Calculated properties

[GFN1-xTB (tight binding)] AlGaAs2 (P3m1): V/N = 22.8 Å^3/atom
[DFT-PBE] cubic ZrSiO4 (F-43m): enthalpy of formation = -2.96 eV per atom [experiment: ZrSiO4 (phase not stated): formation enthalpy -2024 kJ/mol (single crystal, 298.15 K, derived from oxide decomposition equilibrium)]
[DFT (LDA)] rhombohedral LiAuF6 (R-3), -0.8% equibiaxial strain in (0001): V/N = 10.5 Å^3/atom
[DFT (LDA)] Cu3Au-type Ni3Pt: electronic density of states near the Fermi level (within about 0.2 eV) = 1.612 states/eV per atom, spin polarization P close to the Fermi level = -65.95 %, maximum local spin moment = 0.676 Bohr magnetons
[DFT (LDA)] rhombohedral PbSiBi2 (R3m), lattice fixed to that of PbSiSb2: electronic density of states near the Fermi level (within about 0.2 eV) = 0.428 states/eV per atom, avg. Fermi velocity vF = 6.274 10⁵ m/s
[DFT-PBEsol] orthorhombic CuSbF4 (Cmmm), 12 GPa: V/N = 12.9 Å^3/atom
[RPBE] tetragonal Sc3In2N5 (I4/mmm), +0.5% equibiaxial strain in (001): E(ε) − E(0) = 0.509 meV per atom, mean biaxial stress (tension positive) = 1.470 GPa
[PBEsol+D3(BJ)] monoclinic La4O3S3 (P2/m), 6 GPa: average electron effective mass = 0.83 m₀
[PET-MAD-S 1.6 (machine-learned potential)] hexagonal WN (P6_3mc), -1.2% equibiaxial strain in (0001): lowest zone-center optical phonon frequency (negative if imaginary) = 84.88 cm-1
[DFT-PBEsol] HfTi3Si4 (Pmmm), +4.5% biaxial strain in the (010) plane (remark: doubtful: the k-mesh, or the interpolation on it, may be too coarse): electronic density of states near the Fermi level (within about 0.2 eV) = 0.526 states/eV per atom
[DFT-PBE] trigonal AuAg2Sb (P3m1): V/N = 20.4 Å^3/atom
[MS2] tetragonal SnCdSe2 (P4/mmm), uniaxial [001] strain of +2.4%: V/N = 24.9 Å^3/atom